Calculated properties

H⁻ production by DEA to gas-phase GaH2(PH3) with GaH(PH3) as the neutral fragment was studied in CCSD(T)//ωB97X-D3(BJ) (remark: not checked against measurements), where its thermochemical threshold energy at 0 K equals 1.19 eV. Hf(NMe2)4 adsorbed on chlorinated monoclinic HfO2(-111), with 2.3 terminal Cl and 6.9 bridging Cl per nm² (molecular adsorption, coverage 0.76 nm⁻²) was studied in RPBE-D3//r2SCAN+rVV10 (remark: not checked against measurements), where its adsorption energy (negative if bound) equals -0.72 eV. Within ωB97M-V/SMD//B3LYP-D4 with 12 explicit outer waters, the aqueous equilibrium [Pb(H2O)6]²⁺ + C2H4O7P2⁴⁻ ⇌ [Pb(C2H4O7P2)(H2O)]²⁻ + 5 H2O (ligand, in any protonation state: 1-hydroxyethane-1,1-diphosphonate) (remark: this method missed its lab check; the method's mean absolute error on like measurements is 1.8 log units) is found to have a log10 of the binding constant at 25 °C of 17.3 and a standard Gibbs energy of reaction at 25 °C of -98.6 kJ/mol. The reaction Ga(CH3)3(g) + H* → Ga(CH3)2* + CH4(g) (exchange with a surface group; the molecule's C atom bonds to the surface group's H atom, and the rest of the molecule stays on the surface) at a surface P atom on H-covered GaP(001)-2×2 (one H on each dimer, 1.18 nm² cell) was studied in transition-state theory on ωB97M-V//r2SCAN+rVV10 (remark: not checked against measurements), where its log10 of the rate of crossing the barrier in s⁻¹ (from the gas at 1 Torr, per free site, 400 °C) equals -4.4, its log10 of the rate of crossing the barrier in s⁻¹ (from the gas at 1 Torr, per free site, 550 °C) equals -3.6, its log10 of the rate of crossing the barrier in s⁻¹ (from the gas at 1 Torr, per free site, 700 °C) equals -2.9, its log10 of the rate constant of crossing the barrier in s⁻¹ (from the adsorbed state, 400 °C) equals 1.8, its log10 of the rate constant of crossing the barrier in s⁻¹ (from the adsorbed state, 550 °C) equals 3.8 and its log10 of the rate constant of crossing the barrier in s⁻¹ (from the adsorbed state, 700 °C) equals 5.1. An O atom (bonded to 1 In and 3 Zn; 3.35 Å from the defect) at interstitial H (charge -1; as a hydroxyl; nearest metals Zn at 2.3 Å, Zn at 2.3 Å, Zn at 2.4 Å, Zn at 2.5 Å and Zn at 2.7 Å) in amorphous In-Zn oxide (In:Zn = 1:3) was studied in LAK on r2SCAN geometries (remark: such values missed their lab check; a learned potential made the glass; it may ionize in a larger cell; metals trap two of the electrons, and in HSE06 such forms are almost never as stable as charge +1; includes a lasting rearrangement of the glass), where its quadrupole coupling C_Q of ¹⁷O equals 1.85 MHz. Within HSE06 on r2SCAN geometries, an O atom (bonded to 2 In and 2 Zn; 2.83 Å from the defect) at an O vacancy (charge +2; the missing O was bonded to 4 Zn; nearest metals Zn at 2.2 Å, Zn at 2.3 Å, Zn at 2.5 Å, Zn at 2.6 Å and Zn at 2.7 Å) in amorphous In-Ga-Zn oxide (In:Ga:Zn = 1:3:6) (remark: such values missed their lab check; a learned potential made the glass) is found to have a quadrupole coupling C_Q of ¹⁷O of 2.70 MHz. the scission of the Si-N bond of Si(NH2)2F-NHSiH3 (a Si3N4 model cluster) by NH2O⁻ in aqueous solution (3 additional explicit H₂O, etchant at 1 mol L⁻¹, associative reaction path) was studied in PBE0-D3(BJ)/SMD//B3LYP-D4 (remark: this method missed its lab check; in ωB97M-V/SMD it lies below a neighboring minimum, so is no barrier from that side; the vibrations don't confirm a saddle), where its Gibbs energy of the fifth transition state relative to the separated reactants (Si-N breaks, 25 °C) equals 38.9 kJ/mol. perovskite CaTiO3 with 3 La for Ca and 3 Al for Ti in 8 formula units (one quasi-random cell, stress-free, space group P1) was studied in DD-PBE0 on r2SCAN+rVV10 geometries (remark: not checked against measurements), where its theoretical band gap equals 3.8 eV. Within HSE06 band edges on the r2SCAN+rVV10 line-up, a shorted capacitor of wurtzite Al0.75Sc0.25N (0001) between W(110) electrodes (8 cation planes thick, ordered alloy with zigzag chains of the rarer cation, bcc W strained to fit the film, abrupt single-domain model) (remark: this method missed its lab check; the electrode is strained by up to 6.7%) is found to have an electron barrier (interface that the polarization points away from) of 1.73 eV, an electron barrier (interface that the polarization points toward) of 2.63 eV, a hole barrier (interface that the polarization points away from) of 3.41 eV and a hole barrier (interface that the polarization points toward) of 2.51 eV. One Ne atom in ZrO2 in the amorphous state (solute at rest in its lowest-energy site in one amorphous cell, centred 2.18 Å from the nearest atom of the solute-free host, minimum solute–host separation r(Ne–O) = 2.39 Å) was studied in r2SCAN+rVV10 (remark: a learned potential made the glass), where its harmonic wavenumber of the guest with the glass held still (highest mode) equals 300 cm-1, its harmonic wavenumber of the guest with the glass held still (2nd highest mode) equals 210 cm-1 and its harmonic wavenumber of the guest with the glass held still (3rd highest mode) equals 100 cm-1. A vacancy of O in rutile TiO2 (space group P42/mnm) (charge 0, spin 1, about C1 symmetry, nucleus: O with 3 Ti at 1.88 to 1.98 Å, 5.8 Å from the atom with the most spin) was studied in r2SCAN on HSE06 geometries, where its net spin on the atom (in its Voronoi cell) equals 0.013 electrons. Si on As's site next to interstitial H in zinc-blende GaAs (space group F-43m) (charge 0) was studied in DFT (r2SCAN), where its Bader charge of As (mean over 3 atoms 4.4 Å from the defect's centre) equals -0.67 e. the aq. reaction producing Si(OH)(OSiH3)3 + H2 from H2O + SiH(OSiH3)3 (in pure water, 1 M undissociated molecules, continuum solvation only) was studied in ωB97M-V/SMD//B3LYP-D4 (remark: checked against only a few measurements), where its Gibbs energy of reaction at 25 °C equals -85.3 kJ/mol and its electronic energy of reaction equals -74.0 kJ/mol. Within a collision-limit estimate on CCSD(T)//PBE0-D3(BJ), the gas-phase reaction Hf(NMe2)4(NH3) → Hf(NMe2)4 + NH3 (remark: not checked against measurements) is found to have a log10 of an upper bound on the high-pressure rate constant in s⁻¹ (200 °C) of 12.9. The reaction O-H* + RuCp2 → O-Ru(C5H5)* + CpH (RuCp2 = bis(cyclopentadienyl)ruthenium) on amorphous Al2O3 surface with an OH density of 7.2 nm⁻² (1.11 nm² surface unit cell) was studied in HSE06-D3(BJ)//r2SCAN+rVV10 (remark: r2SCAN+rVV10 missed its lab check on barriers; one patch of a glass that a learned potential made; the slab has a lower form), where its activation barrier (from the adsorbed state) equals 2.34 eV and its transition-state energy (relative to the separated reactants) equals 1.35 eV. the reaction TiCp2* + H* → Ti(Cp)* + CpH* on Al-terminated Al3Ti(110) was studied in harmonic transition-state theory on rev-vdW-DF2 (remark: this method missed its lab check on barriers; a lower path, on which other bonds change too, may exist; the barrier may be far too high, as the path may not begin at the reactant's lowest pose; the path may not begin at the reactant's pose; DFT didn't follow the whole path), where its log10 of the backward rate constant in s⁻¹ (300 °C, per site at unit coverages) equals 3.3. Within r2SCAN on HSE06 geometries, a W–vacancy defect pair (WIn–VGa) in IGZO (space group P2/m, No. 10) (Ga and Zn ordered in rows, charge +2, spin 1, on the In site with 6 O at a mean 2.19 Å, about C1 symmetry, nucleus: W with 7 O at 1.79 to 2.44 Å, part of the defect, 4.5 Å from the atom with the most spin) is found to have a net spin on the atom (in its Voronoi cell) of 0.000 electrons. The reaction SiH4(g) + H* → SiH3* + H2(g) (exchange with a surface group; the molecule's H atom bonds to the surface group's H atom, and the rest of the molecule stays on the surface) at a surface P atom on H-covered, 2×2-reconstructed In0.5Ga0.5P(001) surface (one hydrogen atom per dimer, 1.28 nm² surface cell) was studied in RPBE//r2SCAN+rVV10 (remark: not checked against measurements; one random arrangement of the alloy), where its adsorption energy before reaction (negative if bound) equals 0.16 eV, its reaction energy (from the separated reactants to the separated products) equals 0.35 eV, its reaction energy (from the separated reactants to the adsorbed products, before desorption) equals 0.42 eV and its desorption energy of the gaseous product equals -0.07 eV. The Au interstitial (Au(i)) in diamond cubic silicon (space group Fd-3m, No. 227) (μ_tot(q = +1) = 0 μB, μ_tot(q = 0) = 1 μB) was studied in HISS (remark: one charge is never the lowest (negative U); this method missed its lab check), where its transition level above valence band (+1/0) equals 1.26 eV and its transition level below conduction band (+1/0) equals 0.16 eV. The reaction Mo(CO)6 → Mo(CO)5* + CO at a full inhibitor layer of 1,2,4-triazole (bound by triazole + OH* → C2H2N3* + H2O; 3.4 per nm²) on amorphous SiO2 surface with an OH density of 4.1 nm⁻² (A = 1.45 nm², P = 10 Pa) was studied in transition-state theory on HSE06-D3(BJ)//r2SCAN+rVV10 (remark: not checked against measurements; one patch of a glass that a learned potential made; the slab has a lower form; with estimated vibrations), where its log10 of the rate constant of the reaction from the adsorbed state in s⁻¹ (250 °C) equals -4.9. An O atom (bonded to 2 Al at 1.84 to 1.94 Å and 2 Zn at 2.04 to 2.09 Å; 3.1 Å from the defect's centre; 0.1 Å into the amorphous Al2O3 from the interface) at C on O's site with added H (charge 0; spin moment 1 μB; 1.4 Å into the amorphous InGaZn4O7 from the interface) in a stack of amorphous Al2O3 on an amorphous InGaZn4O7 substrate was studied in hybrid DFT (HSE06) (remark: one small model of the interface; includes a wider rearrangement of the stack; a lower structure may be missing), where its intrinsic-atomic-orbital (IAO) charge of O (ground state) equals -1.09 e. N on O's site in amorphous In-Ga-Zn oxide (In:Ga:Zn = 10:1:1) (at an O site originally bonded to In at 2.01 Å, In at 2.12 Å, In at 2.14 Å) was studied in DFT (r2SCAN) (remark: a learned potential made the glass; not checked against measurements, and a related check on crystals missed; one site in one model), where its transition level above valence band (+1/-1) equals 0.78 eV. gaseous OsF4 (name: osmium tetrafluoride) was studied in ωB97M-V//ωB97X-D3(BJ) (remark: a ground state's spin is unsure), where its change in the cation's energy on relaxing from the neutral's geometry equals -0.42 eV and its change in the anion's energy on relaxing from the neutral's geometry equals -0.10 eV. Within scalar-relativistic MP2, an isolated pair of neutral Li and I atoms (lowest electronic state found, head-on collision, by centre-of-mass energy) (remark: not checked against measurements) is found to have a distance of closest approach (at 1 eV) of 1.624 Å, a distance of closest approach (at 3 eV) of 1.537 Å, a distance of closest approach (at 10 eV) of 1.342 Å, a distance of closest approach (at 30 eV) of 1.067 Å, a distance of closest approach (at 100 eV) of 0.772 Å and a distance of closest approach (at 300 eV) of 0.547 Å. Within DFT (r2SCAN), a C–vacancy defect pair (CSi–VSi) in 4H-silicon carbide (space group P6_3mc, No. 186) (4H polytype, charge -1, Cs symmetry, local vibrational mode: the highest of 3, mostly of atoms other than the defect's C, in a phonon gap) (remark: its lab check passed, but had no case like this; the ground state's spin is unsure) is found to have a harmonic wavenumber of 701 cm-1 and a harmonic wavenumber (¹³C in place of ¹²C at the defect's C) of 700 cm-1. Within RPBE//rev-vdW-DF2, cyclo[C(CH2CH3)(SiH)CHCHCHCH] adsorbed on Ni/Si-terminated NiSi(010) (axes b < a < c) (remark: the same calculation in rev-vdW-DF2 missed its lab check) is found to have a formation energy (against CH4(g), SiH4(g) and H2(g)) of 7.34 eV. Within HSE06 on r2SCAN geometries, an O atom (bonded to 2 In and 1 Ga at 1.85 to 2.17 Å) in amorphous oxide of In and Ga in the atomic ratio 3:1 (defect-free quenched configuration #1) (remark: such values missed their lab check; a learned potential made the glass) is found to have a quadrupole coupling C_Q of ¹⁷O of 4.43 MHz. Within rev-vdW-DF2 on r2SCAN+rVV10 geometries, Ag adatom on free-standing graphene with a divacancy (remark: not checked against measurements; a trap on the path costs more to leave; leaving the opening costs more) is found to have a barrier to pass through the sheet from where it lands of 0.20 eV. Within r2SCAN with semicore states, an O atom (bonded to 3 Ga at 1.85 to 1.98 Å) (the lower in coupling of 2 such) in Ga2O3 in the amorphous state (defect-free quenched configuration #3) (remark: such values missed their lab check; a learned potential made the glass) is found to have a quadrupole coupling C_Q of ¹⁷O of -3.52 MHz. Within scalar-relativistic Hartree-Fock, an isolated pair of neutral Be and Ti atoms (lowest electronic state found, head-on collision, by centre-of-mass energy) (remark: not checked against measurements) is found to have a distance of closest approach (at 1000 eV) of 0.284 Å and a distance of closest approach (at 3000 eV) of 0.163 Å. Si3Ge (P-4m2) with B on 2.08% of the Ge sites (2.5×10²⁰ cm⁻³) (ordered alloy, periodic array of neutral dopants, at the undoped r2SCAN lattice, no spin-orbit coupling) was studied in TASK on r2SCAN geometries (remark: not checked against measurements), where its energy of the conduction valley at 0.33 of the way from Γ to Z relative to the band edge (undoped host) equals 0.254 eV and its change on doping in the energy of the conduction valley at 0.33 of the way from Γ to Z relative to the band edge equals -0.008 eV. Within ωB97M-V//ωB97X-D3(BJ), the gas-phase dissociation InCl2(OPh)⁺ → InCl(OPh) + Cl⁺ (remark: not checked against measurements) is found to have a dissociation energy at 0 K of 8.79 eV.